A Br-on-S substitution (site 5 of 5) in Zr4S5SeTe2 (Pm) (1 out of 15) was studied in r2SCAN-L (remark: doubtful: it includes the strain energy of another functional's geometry), where its substitution energy equals 0.20 eV. A Te-on-Sb substitution (next to 4 Al) in GaAl3Sb4 (Amm2) (1 out of 16) was studied in r2SCAN+D4 (remark: doubtful: it includes the strain energy of another functional's geometry), where its substitution energy equals 0.58 eV. A Ta-on-Nb substitution in TiNbCN (I4_1md) (1 out of 8) was studied in r2SCAN, where its substitution energy equals -0.11 eV. A Zr-on-Ti substitution in TiSn2S2Se4 (P-3m1) (1 out of 4) was studied in LDA (remark: doubtful: it includes the strain energy of another functional's geometry), where its substitution energy equals -0.83 eV. Within PBEsol, an Y-on-Zr substitution in ferroelectric orthorhombic zirconium oxide (1 out of 8) is found to have a substitution energy of 2.20 eV. An As-on-Sb substitution in Ga4P3Sb (Amm2) (1 out of 4) was studied in LDA (remark: doubtful: it includes the strain energy of another functional's geometry), where its substitution energy equals -0.79 eV. A Mo-on-Nb substitution in NbVO5 (C2/m) (1 out of 6) was studied in rVV10, where its substitution energy equals 2.55 eV. Within PBEsol, an Al-on-Ti substitution in osbornite (titanium mononitride) (1 out of 16) is found to have a substitution energy of 1.70 eV. Within HSE06, a Cu-on-Ni substitution in LaNi2Al5 (Immm) (1 out of 8) is found to have a substitution energy of 0.99 eV. Within r2SCAN+SOC, a Ge-on-Ga substitution in La2Ag3GaAl4 (P-4m2) (1 out of 4) (remark: doubtful: it includes the strain energy of another functional's geometry) is found to have a substitution energy of 0.07 eV. Within r2SCAN, Si substituting for Ge in Sc4Rh7Ge6 (Im-3m) (1 in 12) is found to have a substitution energy of -0.40 eV. A Li-on-Ga substitution (site 4 of 4) in Ga7Al3 (P-1) (1 out of 28) was studied in LDA (remark: doubtful: it includes the strain energy of another functional's geometry), where its substitution energy equals -0.99 eV. N substituting for C (site 1 of 3) in ZrTi5C6 (P-3m1) (1 in 24) was studied in LDA (remark: doubtful: it includes the strain energy of another functional's geometry), where its substitution energy equals -3.11 eV. A Na-on-vanadium substitution in orthorhombic perovskite CaVO3 (1 out of 8) was studied in PBEsol (remark: doubtful: the cell isn't fully relaxed), where its substitution energy equals 3.09 eV. A Hg-on-Au substitution in Sr2Pt3AuSi4 (P-4m2) (1 out of 4) was studied in PBEsol, where its substitution energy equals 0.78 eV. An I-on-At substitution (site 1 of 4) in CdAt3 (C2) (1 out of 24) was studied in r2SCAN, where its substitution energy equals -0.06 eV.